## bare TiN(100), MoO2Cl2 adsorbed on a full inhibitor layer of octylphosphonic acid (bound by OctPO3H2 → PC8H18O3* + ½ H2; 5.0 per nm²), less one molecule per cell,, 1.78 nm² cell, gas at 10 Pa
transition-state theory on r2SCAN+rVV10 results
remark: not checked against measurements; its electronic state is in doubt; with estimated vibrations
log10 of the equilibrium fractional coverage by the intact molecule, ignoring reactions (400 °C): -7.1

## W(110) (clean surface), tricarbonyl(cycloheptatriene)molybdenum adsorbed on a full inhibitor layer of aniline (bound by aniline → C6H6N* + ½ H2; 2.7 per nm²), less one molecule per cell,, 1.48 nm² supercell, gas pressure 10 Pa
transition-state theory on r2SCAN+rVV10 results
remark: not checked against measurements; with estimated vibrations
log10 of the equilibrium fractional coverage by the intact molecule, ignoring reactions (250 °C): -1.6